First-principles data

Q: What does MACE-MPA-0 (machine-learned potential) give for HfZrCr$_{4}$ [#164] (remark: without LO-TO splitting)?
A: The highest phonon wavenumber at q = 0 (without LO–TO splitting) is 283 cm^-1.

Task: estimate the SevenNet-l3i5 (machine-learned potential) result for IrNiFe$_{2}$Ag$_{3}$ [#8] (remark: without LO-TO splitting).
Answer: highest phonon wavenumber at q = 0 (without LO–TO splitting) 280 cm^-1

Q: What does SevenNet-0 (machine-learned potential) give for KReF6 [Fm-3m] (remark: without LO-TO splitting)?
A: The highest phonon wavenumber at q = 0 (without LO–TO splitting) is 624 cm^-1.

Q: What does hybrid DFT (HSE06) give for Y$_{2}$Pt$_{6}$B [#225] (remark: without LO-TO splitting)?
A: The highest phonon wavenumber at q = 0 (without LO–TO splitting) is 526 cm^-1.

Task: estimate the PET-MAD-S 1.6 (machine-learned potential) result for Mg$_{3}$Hg$_{2}$Te$_{5}$ [#119] (remark: without LO-TO splitting).
Answer: highest phonon wavenumber at q = 0 (without LO–TO splitting) 279 cm^-1

Q: What does PET-MAD-S 1.6 (machine-learned potential) give for Be$_{2}$Hg$_{3}$SSe$_{4}$ [#119] (remark: without LO-TO splitting)?
A: The highest phonon wavenumber at q = 0 (without LO–TO splitting) is 510 cm^-1.

Task: estimate the MACE-MPA-0 (machine-learned potential) result for MoV$_{2}$C [#63] (remark: without LO-TO splitting).
Answer: highest phonon wavenumber at q = 0 (without LO–TO splitting) 418 cm^-1

Task: estimate the PET-OMat-S (machine-learned potential) result for Sr2ZnGa [R3m] (remark: without LO-TO splitting).
Answer: highest phonon wavenumber at q = 0 (without LO–TO splitting) 171 cm^-1